Calculated properties

r²SCAN+rVV10 run on hexagonal LiPd(10-10) grown on monoclinic AlGa3N4(010) [wurtzite (11-20)] (remark: this method failed a lab check: work of separation) finished: ideal work of separation = 2.03 J/m²
r²SCAN+rVV10 run on Cu3Au(111) on V-ended SrVO3(001) (cubic perovskite structure) finished: ideal work of separation = 1.13 J/m², W_adh (upper limit 2 × metal surface energy) = 1.13 J/m², Young–Dupré contact angle = 108 deg, interfacial separation = 2.24 Å
r²SCAN+rVV10 run on Pmmn RuB2(100) on Pm-3m CsBr(110) (remark: this method failed a lab check: work of separation) finished: ideal work of separation = 0.45 J/m²
r²SCAN+rVV10 run on D019 Ti3Al(0001) grown on rhombohedral SrSn2As2(0001) finished: ideal work of separation = 1.59 J/m², shortest nearest-neighbor distance across the interface = 2.65 Å, contact potential across the interface = 0.65 eV
r²SCAN+rVV10 run on orthorhombic La4O4Se3(110) grown on chalcopyrite AgInTe2(110) finished: ideal work of separation = 0.77 J/m², shortest nearest-neighbor distance across the interface = 2.08 Å, interfacial dipole = -1.17 eV
r²SCAN+rVV10 run on Ni(001) in contact with berlinite-structured GaPO4(01−12) (remark: this method failed a lab check: a work of adhesion's change between two substrates) finished: ideal work of separation = 1.17 J/m², W_adh (upper limit 2 × metal surface energy) = 1.17 J/m², Young–Dupré contact angle = 127 deg
r²SCAN+rVV10 run on monoclinic MoTe2(001) grown on cubic SrTiO3(110) (remark: this method failed a lab check: work of separation) finished: ideal work of separation = 0.32 J/m²
r²SCAN+rVV10 run on cubic GaP(110) grown on tetragonal AlGaAs2(100) [zincblende (110)] finished: work of separation W_sep = 2.03 J/m², distance between the closest film and substrate atoms = 2.38 Å, interfacial dipole = 0.18 eV
r²SCAN+rVV10 run on cubic LaB6(111) grown on orthorhombic LaYO3(110) (remark: this method failed a lab check: work of separation) finished: ideal work of separation = 1.64 J/m²
r²SCAN+rVV10 run on hexagonal WN(0001) grown on orthorhombic SrV2O6(001) (remark: this method failed a lab check: work of separation) finished: ideal work of separation = 2.36 J/m²
r²SCAN+rVV10 run on cubic LaN(100) grown on trigonal BaSb2O6(10-12) finished: ideal work of separation = 1.42 J/m², shortest nearest-neighbor distance across the interface = 2.02 Å, interfacial dipole = -1.58 eV
r²SCAN+rVV10 run on Fm-3m PbS(110) on P42/nmc HfO2(100) finished: ideal work of separation = 0.76 J/m², shortest nearest-neighbor distance across the interface = 2.34 Å, interfacial dipole = 0.08 eV
r²SCAN+rVV10 run on Ru(0001) in contact with rock salt-structured NbC(001) finished: ideal work of separation = 3.74 J/m², W_adh (upper limit 2 × metal surface energy) = 3.74 J/m², Young–Dupré contact angle = 81 deg, interfacial separation = 2.09 Å
r²SCAN+rVV10 run on cubic MgSe(100) grown on palmierite-type Sr3V2O8(01-12) finished: ideal work of separation = 0.85 J/m², shortest nearest-neighbor distance across the interface = 2.04 Å, interfacial dipole = 1.67 eV
r²SCAN+rVV10 run on P4/mmm CoPt(100) on Cmc21 Y3GaO6(110) (remark: this method failed a lab check: work of separation) finished: ideal work of separation = 1.74 J/m²
r²SCAN+rVV10 run on orthorhombic MgSiN2(010) grown on orthorhombic AlInN2(010) [wurtzite (10-10)] finished: ideal work of separation = 1.78 J/m², shortest nearest-neighbor distance across the interface = 1.82 Å, interfacial dipole = 0.84 eV
r²SCAN+rVV10 run on P-4m2 CdZnTe2(100) [zincblende (110)] on P-4m2 InGaSb2(112) [zincblende (110)], fit 3 finished: work of separation W_sep = 0.98 J/m², distance between the closest film and substrate atoms = 2.61 Å, interfacial dipole = 0.16 eV
r²SCAN+rVV10 run on orthorhombic TiGe2(111) grown on tetragonal BaTiO3(210) (remark: this method failed a lab check: work of separation) finished: ideal work of separation = 1.10 J/m²
r²SCAN+rVV10 run on L12 NbRh3(100) grown on cubic TiCoSb(100) (remark: this method failed a lab check: work of separation) finished: ideal work of separation = 3.97 J/m²
r²SCAN+rVV10 run on hexagonal AlB2(0001) grown on tetragonal MoSi2(110) finished: ideal work of separation = 3.13 J/m², shortest nearest-neighbor distance across the interface = 2.14 Å, contact potential across the interface = 1.87 eV
r²SCAN+rVV10 run on Ir(111) in contact with zircon-structured HfSiO4(101) (remark: this method failed a lab check: a work of adhesion's change between two substrates) finished: ideal work of separation = 1.17 J/m², W_adh (upper limit 2 × metal surface energy) = 1.17 J/m², Young–Dupré contact angle = 127 deg
r²SCAN+rVV10 run on C2/m Ta2Te3(20-1) on Fm-3m Ir(111) finished: ideal work of separation = 1.38 J/m², shortest nearest-neighbor distance across the interface = 2.57 Å, contact potential across the interface = -0.77 eV
r²SCAN+rVV10 run on P4/mbm YB4(100) on I4/mcm CuAl2(110) finished: ideal work of separation = 2.50 J/m², shortest nearest-neighbor distance across the interface = 2.12 Å, contact potential across the interface = -0.69 eV
r²SCAN+rVV10 run on Tl(0001) in contact with rock salt-structured NbC(001) finished: ideal work of separation = 0.94 J/m², W_adh (upper limit 2 × metal surface energy) = 0.94 J/m², interfacial separation = 2.78 Å